First-principles data

Task: estimate the DD-PBE0 on HSE06 geometries result for Nb on Zr's site in monoclinic ZrO2 (P21/c) (charge -1, spin 1, about C1 symmetry, nucleus: Nb with 7 O at 2.11 to 2.28 Å, part of the defect and with the most spin) (remark: not checked against measurements; the sign means little, as η is near 1).
Answer: quadrupole coupling eQVzz/h of ⁹³Nb 42.3 MHz